DFT results

Compound	Symmetry	Case	Method	Remark	Result
monoclinic HfO2	P21/c	Ba on Hf's site, net spin 1 μB at charge -1 and 0 μB at charge -2	HISS	one charge is never the lowest (negative U); such values missed their lab check	full width at half maximum of the emission band at 0 K for electron capture at charge -1 0.59 eV
beta-silicon nitride	-	Sb replacing N (SbN), N site surrounded by 3 Si atoms averaging 1.74 Å away, m_tot(q = +1) = 1 μB, m_tot(q = 0) = 0 μB	HSE06	it has rearranged away from the named sites; one charge is never the lowest (negative U); such values missed their lab check	full width at half maximum of the emission band at 0 K for electron capture at charge +1 0.57 eV
α-quartz SiO2	P3221	Cu on Si's site, net spin 2 μB at charge -1 and 1 μB at charge -2	r²SCAN	such values missed their lab check	full width at half maximum of the emission band at 0 K for electron capture at charge -1 0.58 eV; emission bandwidth at 0 K for hole capture by a center of charge -2 0.57 eV
m-zirconia	-	vacant O site (VO), O site type: 4 × Zr at mean 2.21 Å, spin polarization 1 μB at q = +1 and 0 μB at q = 0, metastable minimum used for q = +1	HISS	such values missed their lab check	full width at half maximum of the emission band at 0 K for electron capture at charge +1 0.51 eV
gallium nitride	-	Os replacing Ga (OsGa), N↑ − N↓ equivalent to 0 μB at q = +1 and 1 μB at q = 0	HSE06	such values missed their lab check	emission bandwidth at 0 K for hole capture by a center of charge 0 0.39 eV
4H-silicon carbide	P6_3mc, hexagonal	Re replacing Si (ReSi), quasi-cubic Si site, spin moment 1 μB in charge state +2 and 2 μB in charge state +1	HSE06	such values missed their lab check	full width at half maximum of the emission band at 0 K for electron capture at charge +2 0.41 eV
monoclinic IGZO	P2/m, monoclinic	vacancy-vacancy pair (VO–VZn), cation-ordered cell, O site with 2 Ga + 2 Zn neighbours and average bond length 1.99 Å, M = 1 μB at charge +1, M = 0 μB at charge 0	HSE06	one charge is never the lowest (negative U); such values missed their lab check	full width at half maximum of the emission band at 0 K for electron capture at charge +1 0.51 eV
diamond cubic Si	Fd-3m	interstitial Ca, net spin 0 μB at charge +2 and 1 μB at charge +1	HISS	such values missed their lab check	full width at half maximum of the emission band at 0 K for electron capture at charge +2 0.05 eV; emission bandwidth at 0 K for hole capture by a center of charge +1 0.07 eV